Simulation summary

DFT-PBEsol run on Nb6IrNi intermetallic (Pm-3) finished: ν_VRH = 0.314, longitudinal sound speed in the polycrystalline material = 5.772 km/s, aggregate shear-wave velocity V_S = 3.006 km/s, Debye temperature Θ_D from the average sound velocity = 394.8 K
evGW@r²SCAN run on Al1 As1 Cd1 Se1 (R3m), on the lattice of ZnAlAsSe finished: computed direct gap E_g,dir = 3.072 eV
DFT (LDA) run on PbTe (P63/mmc), +1.6% uniaxial strain along [11-20] (remark: doubtful: the smearing may have much effect on the result) finished: softest optical mode frequency at q = 0 (negative if unstable) = 44.81 cm-1
DFT (LDA) run on ordered Mg0.2Cd0.8Se (I-4m2) finished: harmonic mean of the directional hole effective masses = 0.188 mₑ
DFT (r2SCAN) run on Bi2 Ga2 In3 P3 (R3m) finished: softest optical mode frequency at q = 0 (negative if unstable) = 12.56 cm-1
PET-MAD-S 1.6 (machine-learned potential) run on Br6 Cs1 Li2 Sb1 (R-3) finished: softest optical mode frequency at q = 0 (negative if unstable) = 29.92 cm-1
MS2 run on iridium gallium sulfide IrGaS (Pmn21) finished: heat of formation = -0.38 eV per atom
hybrid DFT (HSE06) run on Co2NiGe2 (R3m) finished: density of states within about 0.2 eV of the Fermi energy = 0.339 states/eV per atom
hybrid DFT (HSE06) run on ordered In0.5Al0.5BP2 (Pmm2), at 7.5 GPa finished: computed bandgap energy = 0.81 eV
DFT (r2SCAN) run on Ti3Ru2Ir intermetallic (P4/mmm) finished: ρ_0 × λ (∥ c) = 22.90 10⁻¹⁶ Ω m²
WC run on Sn4Se7S (R3m) (remark: doubtful: it includes the strain energy of another functional's geometry) finished: alloy formation enthalpy from the Fd-3m parent compounds SnS2 and SnSe2 = 1.954 meV per atom
DFT (r2SCAN) run on rock-salt GaTe (Fm-3m), +2.25% shear strain between [001] and [110] finished: density of states within about 0.2 eV of the Fermi energy = 0.397 states/eV per atom, avg. Fermi velocity v_F = 11.32 10⁵ m/s, elastic strain energy = 0.753 meV per atom, stress in shear = 0.515 GPa
r²SCAN+rVV10 run on Zr3S2Se2Te2 (P3m1) (remark: without LO-TO splitting) finished: highest Γ-point phonon frequency = 302 cm-1
DFT-PBEsol run on LuC3O6H3 (R3m) finished: V/N = 9.0 A^3/atom
AM05 run on ordered BeTe0.75Se0.25 (Amm2) finished: V/N = 21.9 A^3/atom
DFT (r2SCAN) run on tetragonal molybdenum digermanide finished: lattice parameter a = 3.319 Å, c-axis lattice parameter = 8.191 Å, mass per unit volume = 8.876 g/cm^3, mean nearest-neighbour distance = 2.663 Å, average distance from Mo to its 10 nearest neighbors = 2.710 Å [measured: a = 3.313, c = 8.195 Å (β, X-ray diffraction), density = 8.91 g/cm³ (β, MoSi2 type, calculated from X-ray cell)]
HSEsol run on rubidium lithium mercury fluoride RbLiHgF6 (P312) finished: V/N = 17.0 A^3/atom
hybrid DFT (HSE06) run on CaY2SbN (P4/mmm) finished: computed bandgap energy = 0.00 eV
AFQMC run on H1 K1 Na1 Sb1 (P3m1) finished: cohesive energy of the solid = 2.130 eV per atom
hybrid DFT (HSE06) run on V6AlSn intermetallic (Amm2) finished: computed bandgap energy = 0.00 eV
DFT (r2SCAN) run on lanthanum oxyselenide (La2O2Se) (I4/mmm), -0.5% biaxial strain in the (001) plane finished: lattice parameter a = 4.000 Å, c-axis lattice parameter = 12.80 Å, mass per unit volume = 6.304 g/cm^3, mean nearest-neighbour distance = 2.574 Å, shortest Se–X distance (X in the first shell) = 3.435 Å, longest Se–X distance (X = first-shell neighbor) = 4.451 Å
r²SCAN+rVV10 run on calcium iron hafnium oxide CaFe2HfO6 (R3) (remark: not the ground state) finished: V/N = 11.5 A^3/atom
DFT-PBEsol run on Al3 As2 Sb1 (I-4m2), -4.5% biaxial strain in the (001) plane, other dimensions held finished: elastic strain energy = 51.29 meV per atom, mean in-plane normal stress in the tension-positive convention = -8.048 GPa
HSE06+D3(BJ) run on H1 In1 Se1 (P1) finished: computed bandgap energy = 2.40 eV
PET-OMat-S (machine-learned potential) run on Sb1 Se1 Y2 (C2/m) finished: V/N = 27.0 A^3/atom
hybrid DFT (HSE06) run on ordered Ti0.5Zr1.5NbN3 (P-6m2) finished: V/N = 10.9 A^3/atom
SevenNet-l3i5 (machine-learned potential) run on LiAg4F5 (I4/m) (remark: without LO-TO splitting) finished: highest Γ-point phonon frequency = 332 cm-1
Stillinger-Weber (force field) run on ordered ZnS0.5Se0.5 (I-42d) finished: softest optical mode frequency at q = 0 (negative if unstable) = 123.7 cm-1
r²SCAN+rVV10 run on L12 ZrPt3 finished: density of states within about 0.2 eV of the Fermi energy = 0.144 states/eV per atom
DFT-PBEsol run on Ca1 Ge1 Ir2 Si1 (I4mm) finished: density of states within about 0.2 eV of the Fermi energy = 0.278 states/eV per atom, G_VRH = 85.34 GPa, VRH Young's modulus = 213.7 GPa, second-order elastic constant C11 = 273.7 GPa, second-order elastic constant C12 = 108.5 GPa, second-order elastic constant C13 = 79.81 GPa
PBEsol+DMFT run on Nb5Ni (Cmmm) finished: largest long-lived d-shell local moment in the paramagnetic state = 0.143 μ_B, largest instantaneous d-shell magnetic moment = 1.752 μ_B, quasiparticle mass renormalisation = 1.172
DFT (r2SCAN) run on CsLiZnS2 (C2/c) finished: effective mass of electrons = 0.31 mₑ